Relaxed structures from a DFT study of these cases:
- (1-ethyl-1,4-cyclohexadiene)(ethylbenzene)ruthenium adsorbed on 4H-SiC(0001), with one OH on each top Si atom
- the reaction O-H* + Ru(PhEt)(Et-chd) → O-Ru(PhEt)(Et-chd·H)* (Ru(PhEt)(Et-chd) = (1-ethyl-1,4-cyclohexadiene)(ethylbenzene)ruthenium) on 4H-SiC(0001), with one OH on each top Si atom
- the reaction O-H* + Ru(PhEt)(Et-chd) → O-Ru(Et-chd)(PhEt·H)* (Ru(PhEt)(Et-chd) = (1-ethyl-1,4-cyclohexadiene)(ethylbenzene)ruthenium) on 4H-SiC(0001), with one OH on each top Si atom
- the reaction Ru(PhEt)(Et-chd) → Ru(PhEt)* + Et-chd (with further changes of bonds; Ru(PhEt)(Et-chd) = (1-ethyl-1,4-cyclohexadiene)(ethylbenzene)ruthenium) on 4H-SiC(0001), with one OH on each top Si atom

They can include metastable forms and reference structures, such as a clean host or a free molecule. Learned potentials proposed many of the starting structures, and made any amorphous part.

A slab (C64H46O12RuSi48), relaxed in r2SCAN+rVV10 with the first 36 atoms held:
171
Lattice="10.6518 0 0 -5.3259 9.2248 0 0 0 35" pbc="T T F"
H 0 0 6
H 5.326 0 6
H 2.663 1.538 6
H 7.989 1.538 6
H 0 3.075 6
H 5.326 3.075 6
H -2.663 4.613 6
H 2.663 4.613 6
H 0 6.15 6
H 5.326 6.15 6
H -2.663 7.688 6
H 2.663 7.688 6
C 0 0 7.098
C 5.326 0 7.098
C 2.663 1.537 7.098
C 7.989 1.537 7.098
C 0 3.075 7.098
C 5.326 3.075 7.098
C -2.663 4.612 7.098
C 2.663 4.612 7.098
C 0 6.15 7.098
C 5.326 6.15 7.098
C -2.663 7.687 7.098
C 2.663 7.687 7.098
Si 3.551 0 7.729
Si 8.876 0 7.729
Si 0.888 1.537 7.729
Si 6.214 1.537 7.729
Si -1.775 3.075 7.729
Si 3.551 3.075 7.729
Si 0.888 4.612 7.729
Si 6.214 4.612 7.729
Si -1.775 6.15 7.729
Si 3.551 6.15 7.729
Si -4.438 7.687 7.729
Si 0.888 7.687 7.729
C 3.551 0.001 9.617
C 8.877 0.001 9.617
C 0.888 1.536 9.617
C 6.214 1.536 9.617
C -1.775 3.076 9.617
C 3.551 3.076 9.617
C 0.888 4.611 9.617
C 6.214 4.611 9.617
C -1.775 6.151 9.617
C 3.551 6.15 9.617
C -4.438 7.686 9.617
C 0.888 7.686 9.617
Si 2.663 1.539 10.246
Si 7.99 1.54 10.246
Si 0 3.073 10.247
Si 5.326 3.073 10.246
Si -2.662 4.614 10.246
Si 2.664 4.614 10.246
Si 0 6.148 10.246
Si 5.326 6.148 10.246
Si -2.663 7.689 10.246
Si 2.664 7.688 10.245
Si -5.326 9.223 10.246
Si 0 9.223 10.246
C 2.663 1.542 12.129
C 7.99 1.543 12.128
C 0.001 3.07 12.13
C 5.327 3.07 12.129
C -2.662 4.617 12.13
C 2.664 4.616 12.13
C 0 6.145 12.13
C 5.327 6.145 12.129
C -2.663 7.692 12.13
C 2.664 7.691 12.127
C 0 9.22 12.129
C 5.327 9.22 12.13
Si 1.776 0.006 12.765
Si 7.104 0.006 12.759
Si 4.438 1.531 12.763
Si 9.765 1.531 12.765
Si 1.776 3.081 12.765
Si 7.102 3.081 12.765
Si -0.887 4.606 12.765
Si 4.439 4.605 12.765
Si -3.55 6.156 12.765
Si 1.776 6.156 12.763
Si -0.888 7.681 12.765
Si 4.439 7.68 12.763
C 7.11 0.017 14.645
C 1.781 0.017 14.657
C 4.443 1.521 14.654
C 9.771 1.52 14.658
C 1.781 3.091 14.658
C 7.106 3.092 14.657
C -0.881 4.595 14.658
C 4.444 4.594 14.658
C -3.545 6.166 14.656
C 1.782 6.166 14.655
C -0.882 7.67 14.658
C 4.445 7.669 14.655
Si 2.676 1.556 15.265
Si 8 1.555 15.262
Si 0.013 3.055 15.267
Si 5.338 3.054 15.268
Si -2.65 4.632 15.267
Si 2.675 4.632 15.266
Si 0.014 6.131 15.265
Si 5.338 6.129 15.265
Si -2.651 7.706 15.269
Si 2.674 7.708 15.261
Si -5.313 9.203 15.265
Si 0.016 9.206 15.255
O 2.778 1.63 16.915
O 8.104 1.631 16.911
O 0.114 2.974 16.916
O 5.436 2.981 16.917
O -2.546 4.713 16.916
O 2.77 4.711 16.917
O 0.121 6.051 16.913
O 5.432 6.05 16.916
O -2.563 7.775 16.916
O 2.778 7.783 16.909
O -5.214 9.113 16.917
O 0.172 9.159 16.891
H 7.284 1.932 17.334
H 1.983 2.01 17.323
H -0.69 2.615 17.323
H 4.659 2.571 17.329
H 1.967 5.087 17.313
H 7.305 5.079 17.323
H 4.643 5.649 17.313
H -0.686 5.703 17.323
H -3.362 8.155 17.314
H 1.985 8.157 17.33
H 4.658 8.689 17.311
H -0.592 8.851 17.399
H 8.89 0.456 18.948
H 3.805 7.219 19.306
H 1.571 7.002 19.63
H -0.914 6.985 19.69
C 1.039 7.94 19.726
C -0.387 7.929 19.759
H -2.211 9.124 19.782
C -1.129 9.143 19.813
C 8.573 0.01 19.898
C 1.744 9.149 19.882
C 4.887 1.13 19.964
C 6.307 1.121 20.061
H 4.344 2.064 20.056
C 3.977 7.92 20.125
H 6.834 2.052 20.244
H 5.053 8.09 20.19
H 8.857 0.73 20.672
H 3.651 7.448 21.055
Ru 0.266 8.941 21.59
H -0.52 5.735 21.968
H 1.234 5.721 22.114
C 0.306 5.93 22.66
H -1.866 7.628 22.88
C 0.28 7.372 23.08
H 7.713 0.646 23.181
C -0.933 8.1 23.175
C 6.775 0.122 23.334
H 5.548 1.924 23.333
C 5.557 0.843 23.422
H 0.226 3.943 23.552
H 2.37 7.415 23.597
H 3.459 0.682 23.884
C 0.205 4.989 23.863
C 1.448 7.934 23.874
C 4.38 0.118 24.04
H -0.723 5.163 24.412
H 1.035 5.148 24.554
H 1.341 7.855 24.97
H -0.852 9.151 25.123

A slab (C56H34O12RuSi48), relaxed in r2SCAN+rVV10 with the first 36 atoms held:
151
Lattice="10.6518 0 0 -5.3259 9.2248 0 0 0 35" pbc="T T F"
H 0 0 6
H 5.326 0 6
H 2.663 1.538 6
H 7.989 1.538 6
H 0 3.075 6
H 5.326 3.075 6
H -2.663 4.613 6
H 2.663 4.613 6
H 0 6.15 6
H 5.326 6.15 6
H -2.663 7.688 6
H 2.663 7.688 6
C 0 0 7.098
C 5.326 0 7.098
C 2.663 1.537 7.098
C 7.989 1.537 7.098
C 0 3.075 7.098
C 5.326 3.075 7.098
C -2.663 4.612 7.098
C 2.663 4.612 7.098
C 0 6.15 7.098
C 5.326 6.15 7.098
C -2.663 7.687 7.098
C 2.663 7.687 7.098
Si 3.551 0 7.729
Si 8.877 0 7.729
Si 0.888 1.537 7.729
Si 6.214 1.537 7.729
Si -1.775 3.075 7.729
Si 3.551 3.075 7.729
Si 0.888 4.612 7.729
Si 6.213 4.612 7.729
Si -1.775 6.15 7.729
Si 3.551 6.15 7.729
Si -4.438 7.687 7.729
Si 0.888 7.687 7.729
C 3.55 0.001 9.618
C 8.875 0.002 9.615
C 0.887 1.537 9.613
C 6.213 1.537 9.616
C -1.776 3.076 9.617
C 3.551 3.077 9.618
C 0.888 4.613 9.616
C 6.214 4.61 9.617
C -1.775 6.149 9.618
C 3.551 6.151 9.618
C -4.437 7.684 9.614
C 0.886 7.687 9.617
Si 5.327 -0.001 10.247
Si 2.661 1.54 10.244
Si 7.987 1.54 10.248
Si 0.001 3.075 10.243
Si 5.327 3.073 10.248
Si 2.662 4.614 10.247
Si 0 6.149 10.248
Si 5.328 6.147 10.244
Si -2.662 7.686 10.245
Si 2.661 7.69 10.245
Si -5.325 9.222 10.238
Si 7.987 4.611 10.251
C 2.659 1.543 12.126
C 7.988 1.544 12.129
C 0 3.074 12.121
C 5.327 3.07 12.133
C 2.662 4.617 12.133
C 7.986 4.613 12.137
C 0 6.146 12.136
C 5.327 6.143 12.128
C -2.659 7.688 12.13
C 2.66 7.694 12.128
C 0.001 9.224 12.132
C 5.327 9.217 12.113
Si 4.439 7.683 12.749
Si 1.773 0.003 12.751
Si 7.107 0.014 12.772
Si 4.434 1.534 12.759
Si 9.767 1.529 12.754
Si 1.769 3.081 12.764
Si 7.102 3.075 12.788
Si -0.891 4.602 12.766
Si 4.438 4.605 12.763
Si -3.55 6.154 12.766
Si 1.777 6.158 12.763
Si -0.885 7.686 12.766
C 1.779 0.006 14.635
C -0.87 1.516 14.614
C 4.44 7.673 14.636
C 7.108 0.02 14.664
C 4.432 1.526 14.652
C 1.773 3.092 14.662
C 7.1 3.083 14.684
C -0.888 4.592 14.656
C 4.439 4.598 14.658
C -3.549 6.165 14.663
C 1.78 6.166 14.668
C -0.879 7.678 14.674
Si 0.005 6.123 15.25
Si 2.671 7.714 15.234
Si 0.015 9.222 15.233
Si 5.327 9.219 15.242
Si 2.654 1.546 15.251
Si -0.007 3.036 15.271
Si 5.334 3.058 15.27
Si -2.656 4.621 15.279
Si 2.671 4.624 15.258
Si 5.33 6.137 15.253
Si -2.664 7.701 15.261
Si 8.037 1.56 15.376
O 5.293 0.033 16.929
O 2.678 1.562 16.913
O 8.239 1.621 16.934
O 0.008 2.899 16.913
O 5.3 2.959 16.932
O 2.781 4.68 16.921
O -2.523 4.769 16.917
O 0.118 6.058 16.903
O 5.396 6.08 16.911
O -2.718 7.744 16.923
O 2.759 7.756 16.925
O 5.307 9.12 16.902
H 5.368 0.966 17.223
H -0.842 2.435 17.18
H 3.509 8.339 17.181
H -4.682 8.49 17.231
H 1.829 1.879 17.27
H 4.406 3.067 17.289
H 1.959 4.992 17.335
H 7.302 5.029 17.349
H -0.69 5.701 17.309
H 4.571 5.738 17.291
H -2.256 8.516 17.282
H 7.31 0.466 18.215
Ru 1.289 8.314 18.479
H -0.774 4.192 19.027
H -2.034 6.407 19.005
H -2.337 4.08 19.801
H 3.195 6.642 19.808
H -1.197 8.765 19.845
C -1.355 4.548 19.88
H 1.161 5.171 19.863
C -1.485 6.064 19.892
C 1.047 6.245 19.952
C -0.194 6.823 19.965
C 2.218 7.092 19.953
C -0.234 8.277 19.969
C 2.156 8.448 20.381
C 0.872 9.066 20.393
H 6.083 0.895 20.608
H 3.055 9.016 20.579
H -2.103 6.379 20.742
H -0.877 4.188 20.794

A slab (C56H34O12RuSi48), relaxed in r2SCAN+rVV10 with the first 36 atoms held:
151
Lattice="10.6518 0 0 -5.3259 9.2248 0 0 0 35" pbc="T T F"
H 0 0 6
H 5.326 0 6
H 2.663 1.538 6
H 7.989 1.538 6
H 0 3.075 6
H 5.326 3.075 6
H -2.663 4.613 6
H 2.663 4.613 6
H 0 6.15 6
H 5.326 6.15 6
H -2.663 7.688 6
H 2.663 7.688 6
C 0 0 7.098
C 5.326 0 7.098
C 2.663 1.537 7.098
C 7.989 1.537 7.098
C 0 3.075 7.098
C 5.326 3.075 7.098
C -2.663 4.612 7.098
C 2.663 4.612 7.098
C 0 6.15 7.098
C 5.326 6.15 7.098
C -2.663 7.687 7.098
C 2.663 7.687 7.098
Si 3.551 0 7.729
Si 8.876 0 7.729
Si 0.888 1.537 7.729
Si 6.214 1.537 7.729
Si -1.775 3.075 7.729
Si 3.551 3.075 7.729
Si 0.888 4.612 7.729
Si 6.214 4.612 7.729
Si -1.775 6.15 7.729
Si 3.551 6.15 7.729
Si -4.438 7.687 7.729
Si 0.888 7.687 7.729
C 3.551 0.001 9.619
C 8.876 0 9.615
C 0.886 1.538 9.616
C 6.214 1.536 9.615
C -1.775 3.076 9.617
C 3.549 3.076 9.615
C 0.887 4.613 9.618
C 6.215 4.611 9.616
C -1.775 6.15 9.618
C 3.552 6.151 9.619
C -4.436 7.686 9.616
C 0.887 7.686 9.619
Si 5.328 -0.001 10.247
Si 2.66 1.54 10.245
Si 7.99 1.537 10.245
Si -0.001 3.076 10.249
Si 5.324 3.073 10.242
Si -2.662 4.612 10.249
Si 2.662 4.613 10.246
Si -0.001 6.148 10.25
Si 5.329 6.148 10.245
Si -2.661 7.687 10.248
Si 2.663 7.689 10.246
Si 5.326 9.223 10.243
C 5.33 0 12.133
C 2.656 1.542 12.128
C 7.991 1.54 12.122
C -0.002 3.076 12.133
C 5.321 3.07 12.119
C -2.663 4.612 12.133
C 2.663 4.615 12.13
C -0.001 6.147 12.139
C 5.332 6.146 12.128
C -2.659 7.688 12.134
C 2.662 7.692 12.131
C 5.326 9.219 12.121
Si 1.772 0.001 12.76
Si 7.11 0.015 12.773
Si 4.431 1.535 12.754
Si 9.764 1.531 12.764
Si 1.77 3.081 12.769
Si 7.095 3.07 12.762
Si -0.892 4.607 12.778
Si 4.442 4.608 12.756
Si -3.545 6.149 12.771
Si 1.778 6.153 12.762
Si -0.884 7.689 12.767
Si 4.441 7.681 12.754
C 1.774 0.001 14.647
C -0.878 1.522 14.635
C 4.425 1.527 14.645
C 7.083 3.072 14.629
C 4.443 4.607 14.642
C 4.439 7.673 14.646
C 7.114 0.022 14.675
C 1.772 3.089 14.668
C -0.895 4.604 14.684
C -3.542 6.156 14.67
C 1.777 6.157 14.66
C -0.879 7.688 14.674
Si 5.337 0.007 15.228
Si 2.666 7.701 15.225
Si 2.653 1.542 15.262
Si -0.006 3.048 15.276
Si 5.327 3.062 15.251
Si 2.674 4.615 15.263
Si 7.96 4.593 15.279
Si -0.001 6.142 15.257
Si 5.331 6.14 15.26
Si -2.665 7.694 15.273
Si 5.322 9.221 15.253
Si 8.016 1.585 15.366
O 5.293 0.014 16.923
O 2.69 1.573 16.917
O 8.138 1.794 16.931
O 0.003 2.961 16.928
O 5.293 2.965 16.91
O 7.82 4.533 16.919
O 2.695 4.576 16.918
O 5.31 6.153 16.917
O 0.031 6.252 16.92
O -2.734 7.697 16.927
O 2.715 7.685 16.917
O 5.271 9.16 16.911
H -0.817 2.467 17.201
H 7.821 3.576 17.191
H 3.449 8.246 17.241
H 5.445 0.923 17.255
H 1.876 1.95 17.292
H 4.389 3.051 17.253
H 3.19 5.315 17.3
H 6.031 5.611 17.285
H -2.109 8.309 17.339
H -4.727 8.539 17.272
H 0.027 5.42 17.42
Ru 1.064 7.934 18.367
H 7.145 0.04 18.621
H -2.534 5.899 18.944
H -1.479 3.616 19.17
H 2.687 5.883 19.528
H -1.493 8.247 19.627
C 1.74 6.384 19.704
C -0.566 7.692 19.749
H 0.6 4.488 19.805
C 0.527 5.569 19.795
C -0.657 6.224 19.823
C -2.012 5.6 19.862
H 7.604 3.707 19.952
C -2.026 4.086 19.989
C 1.781 7.671 20.317
C 0.538 8.374 20.344
H 2.702 8.132 20.646
H 5.792 0.166 20.704
H -2.576 6.057 20.686
H -1.574 3.76 20.929

A slab (C64H46O12RuSi48), relaxed in r2SCAN+rVV10 with the first 36 atoms held:
171
Lattice="10.6518 0 0 -5.3259 9.2248 0 0 0 35" pbc="T T F"
H 0 0 6
H 5.326 0 6
H 2.663 1.538 6
H 7.989 1.538 6
H 0 3.075 6
H 5.326 3.075 6
H -2.663 4.613 6
H 2.663 4.613 6
H 0 6.15 6
H 5.326 6.15 6
H -2.663 7.688 6
H 2.663 7.688 6
C 0 0 7.098
C 5.326 0 7.098
C 2.663 1.537 7.098
C 7.989 1.537 7.098
C 0 3.075 7.098
C 5.326 3.075 7.098
C -2.663 4.612 7.098
C 2.663 4.612 7.098
C 0 6.15 7.098
C 5.326 6.15 7.098
C -2.663 7.687 7.098
C 2.663 7.687 7.098
Si 3.551 0 7.729
Si 8.876 0 7.729
Si 0.888 1.537 7.729
Si 6.214 1.537 7.729
Si -1.775 3.075 7.729
Si 3.551 3.075 7.729
Si 0.888 4.612 7.729
Si 6.214 4.612 7.729
Si -1.775 6.15 7.729
Si 3.551 6.15 7.729
Si -4.438 7.687 7.729
Si 0.888 7.687 7.729
C 3.554 -0.001 9.615
C 8.875 0.001 9.618
C 0.888 1.535 9.616
C 6.215 1.538 9.62
C -1.776 3.074 9.618
C 3.553 3.075 9.615
C 0.888 4.61 9.616
C 6.211 4.614 9.619
C -1.777 6.148 9.613
C 3.55 6.153 9.617
C 0.889 7.687 9.618
C 6.212 7.688 9.617
Si 5.329 -0.001 10.248
Si 10.649 -0.001 10.248
Si 2.666 1.536 10.242
Si 0 3.072 10.245
Si 5.327 3.076 10.249
Si 2.667 4.613 10.242
Si 7.987 4.612 10.244
Si -0.002 6.148 10.24
Si -2.663 7.687 10.241
Si 7.989 1.538 10.252
Si 5.323 6.152 10.25
Si 2.664 7.69 10.252
C 2.667 1.535 12.12
C 7.991 1.538 12.14
C 0 3.07 12.129
C 5.328 3.075 12.136
C 2.669 4.613 12.121
C 7.985 4.611 12.127
C -0.006 6.146 12.119
C 5.322 6.155 12.138
C -2.663 7.689 12.119
C 2.664 7.691 12.14
C 0.004 9.223 12.134
C 5.322 9.224 12.13
Si 1.782 3.075 12.746
Si 1.769 6.145 12.747
Si 1.771 0 12.757
Si 7.103 0.004 12.779
Si -0.884 1.53 12.777
Si 4.439 1.535 12.763
Si 7.103 3.076 12.772
Si -0.891 4.609 12.755
Si 4.442 4.614 12.773
Si -3.551 6.155 12.756
Si -0.891 7.684 12.757
Si 4.44 7.695 12.79
C 1.774 0.004 14.629
C 1.789 3.072 14.627
C -0.893 4.601 14.647
C 1.762 6.138 14.622
C -3.552 6.162 14.638
C -0.888 7.679 14.646
C 7.11 0.01 14.688
C -0.879 1.533 14.676
C 4.448 1.532 14.655
C 7.109 3.08 14.674
C 4.445 4.611 14.679
C 4.437 7.702 14.698
Si 2.674 1.528 15.236
Si 0.016 3.067 15.225
Si 2.654 4.607 15.248
Si -2.662 7.707 15.246
Si 2.65 7.663 15.25
Si 8.016 1.553 15.283
Si 5.337 3.063 15.275
Si -2.662 4.637 15.258
Si -0.004 6.136 15.254
Si 5.33 6.161 15.271
Si 0.003 9.211 15.272
Si 0.029 0.019 15.374
O 2.757 1.524 16.885
O 0.101 3.021 16.886
O 5.475 2.996 16.923
O 2.548 4.549 16.901
O -2.615 4.747 16.909
O 0.022 6.096 16.904
O 5.379 6.147 16.927
O 2.597 7.481 16.887
O -2.621 7.784 16.904
O 0.093 9.135 16.92
O 0.189 0.073 16.982
O 8.13 1.631 16.962
H 0.803 3.61 17.221
H -3.4 8.268 17.24
H 1.897 1.285 17.276
H 7.24 5.164 17.279
H 2.629 5.431 17.298
H -0.838 5.857 17.283
H 5.256 7.026 17.32
H 1.767 7.764 17.303
H -0.736 8.84 17.327
H 7.341 2.035 17.363
H 4.655 2.771 17.385
H 3.553 8.776 18.062
Ru -0.737 1.527 18.488
H -1.472 4.144 18.83
H 1.025 4.289 18.981
H 6.864 0.314 19.147
H 1.972 1.946 19.143
H 4.111 6.858 19.133
C 3.636 8.927 19.131
C -0.923 3.43 19.434
H 5.505 7.846 19.48
C 0.996 2.183 19.554
H 7.072 3.172 19.614
C 0.553 3.621 19.702
C 4.435 7.755 19.696
C 2.298 8.994 19.7
C 9.018 2.519 20.234
C 0.299 1.244 20.335
H 0.736 0.274 20.521
C 7.559 2.758 20.506
H 0.765 4.037 20.7
H 7.052 1.83 20.761
C 1.975 8.4 20.873
C 4.183 7.42 21.138
C -0.791 1.763 21.242
H 5.464 5.75 21.277
H -3.613 7.663 21.251
H 0.965 8.476 21.263
H 7.83 4.712 21.431
H 9.296 0.942 21.684
C 7.412 3.734 21.678
C 2.971 7.701 21.653
H 6.363 3.864 21.947
C 5.217 6.634 21.877
H -0.412 2.395 22.063
C -4.135 7.388 22.169
H 7.934 3.359 22.561
H 2.724 7.385 22.662
H -4.33 8.302 22.735
H 4.79 6.271 22.815
H -3.457 6.764 22.753

A slab (C64H46O12RuSi48), relaxed in r2SCAN+rVV10 with the first 36 atoms held:
171
Lattice="10.6518 0 0 -5.3259 9.2248 0 0 0 35" pbc="T T F"
H 0 0 6
H 5.326 0 6
H 2.663 1.538 6
H 7.989 1.538 6
H 0 3.075 6
H 5.326 3.075 6
H -2.663 4.613 6
H 2.663 4.613 6
H 0 6.15 6
H 5.326 6.15 6
H -2.663 7.688 6
H 2.663 7.688 6
C 0 0 7.098
C 5.326 0 7.098
C 2.663 1.537 7.098
C 7.989 1.537 7.098
C 0 3.075 7.098
C 5.326 3.075 7.098
C -2.663 4.612 7.098
C 2.663 4.612 7.098
C 0 6.15 7.098
C 5.326 6.15 7.098
C -2.663 7.687 7.098
C 2.663 7.687 7.098
Si 3.551 0 7.729
Si 8.876 0 7.729
Si 0.888 1.537 7.729
Si 6.214 1.537 7.729
Si -1.775 3.075 7.729
Si 3.551 3.075 7.729
Si 0.888 4.612 7.729
Si 6.214 4.612 7.729
Si -1.775 6.15 7.729
Si 3.551 6.15 7.729
Si -4.438 7.687 7.729
Si 0.888 7.687 7.729
C 3.552 0.001 9.615
C 8.877 0.001 9.618
C 0.887 1.534 9.618
C 6.215 1.536 9.617
C -1.775 3.075 9.615
C 3.55 3.075 9.616
C 0.887 4.61 9.616
C 6.212 4.614 9.618
C -1.775 6.151 9.615
C 3.551 6.152 9.618
C -4.438 7.687 9.618
C 0.891 7.687 9.618
Si 2.663 1.537 10.245
Si 7.99 1.539 10.248
Si 0 3.071 10.246
Si 5.326 3.074 10.243
Si -2.663 4.613 10.241
Si 2.663 4.614 10.243
Si 0.001 6.15 10.243
Si -2.662 7.69 10.244
Si 0.001 9.223 10.245
Si 5.324 6.153 10.251
Si 2.668 7.689 10.253
Si 5.324 9.221 10.251
C 2.663 1.537 12.127
C 7.991 1.541 12.132
C 0 3.067 12.128
C 5.327 3.072 12.126
C -2.663 4.614 12.121
C 2.663 4.617 12.124
C 0.001 6.149 12.124
C 5.323 6.152 12.139
C -2.663 7.693 12.125
C 2.67 7.692 12.141
C 0 9.22 12.128
C 5.323 9.218 12.135
Si -0.887 4.608 12.75
Si 1.767 0.002 12.77
Si 7.101 0.005 12.763
Si 4.438 1.532 12.756
Si 9.767 1.524 12.776
Si 1.777 3.078 12.756
Si 7.102 3.08 12.761
Si 4.437 4.607 12.757
Si -3.546 6.155 12.754
Si 1.776 6.156 12.763
Si -0.89 7.681 12.762
Si 4.443 7.691 12.802
C 4.445 1.524 14.648
C 1.784 3.083 14.645
C -0.882 4.602 14.631
C 4.44 4.594 14.646
C -3.537 6.162 14.636
C 1.77 0.009 14.651
C 7.103 0.014 14.651
C 9.769 1.517 14.666
C 7.105 3.091 14.659
C 1.78 6.162 14.653
C -0.886 7.672 14.66
C 4.451 7.682 14.726
Si 2.672 1.536 15.243
Si 0.007 3.062 15.234
Si 5.351 6.12 15.247
Si 8.002 1.55 15.255
Si 5.332 3.056 15.253
Si -2.643 4.631 15.252
Si 2.671 4.623 15.251
Si 0.01 6.127 15.257
Si -2.662 7.706 15.255
Si 2.665 7.705 15.283
Si 0.008 9.208 15.253
Si 0.019 0.008 15.403
O 2.79 1.534 16.896
O 8.067 1.608 16.91
O 5.388 2.992 16.915
O 0.052 3.056 16.875
O -2.551 4.717 16.907
O 2.77 4.684 16.905
O 5.512 5.926 16.89
O 0.087 6.037 16.91
O -2.642 7.767 16.915
O 2.608 7.797 16.933
O 0.089 9.129 16.914
O 0.17 0.064 17.014
H -0.608 2.453 17.247
H 4.847 5.311 17.235
H -3.457 8.205 17.234
H 1.748 8.155 17.219
H 1.921 1.363 17.295
H 7.293 2.047 17.293
H 4.612 2.553 17.298
H 1.936 4.974 17.307
H 7.329 5.192 17.261
H -0.696 5.598 17.281
H -0.728 8.773 17.299
H 3.565 6.318 18.443
H 4.87 7.373 18.493
H 1.313 2.528 18.769
H -1.168 2.815 18.941
Ru 9.887 0.014 19.028
H 6.801 1.211 19.12
H 7.252 2.92 19.225
C 4.155 6.824 19.211
H 1.954 0.128 19.294
C -0.655 2.066 19.537
H 5.676 5.251 19.483
H 2.411 8.125 19.464
C 0.861 2.094 19.657
C 1.104 0.604 19.776
C 6.912 2.057 19.802
C 4.978 5.891 20.015
C 3.329 7.81 19.974
H 5.917 2.296 20.186
H 1.228 2.663 20.526
C 9.288 1.399 20.575
C -4.939 9.175 20.808
C 7.862 1.722 20.941
H -4.667 8.178 21.135
C 4.857 5.794 21.354
C 3.135 7.531 21.38
H 7.45 0.895 21.524
H 6.227 4.174 21.507
H 7.908 2.57 21.643
C -0.477 0.835 21.67
H 2.368 8.078 21.915
C 3.869 6.603 22.034
H 0.081 1.603 22.227
C 5.711 4.869 22.171
H 9.6 0.252 22.386
H -3.229 6.185 22.375
H 5.073 4.27 22.83
C 6.736 5.629 23.016
H 3.704 6.432 23.094
H 7.323 4.945 23.631
H 6.248 6.345 23.681
